According to HSE06, Fe1 In7 Pt4 (Immm) (two solute atoms near each other) has a mean density of states in a window of roughly ±0.4 eV centred on E_F of 0.343 states/eV per atom, a spin polarization near E_F of -11.32 %, a net spin magnetization integrated over the cell of 7.236 μ_B and a maximum site-projected spin moment of 3.624 μ_B.